First-principles data

At the HSE06 level, monoclinic Ga4Al3N7 in Cm shows a calculated widest gap in the density of states around E_F of 3.967 eV and a calculated gap between the highest occupied and lowest unoccupied levels of 3.967 eV.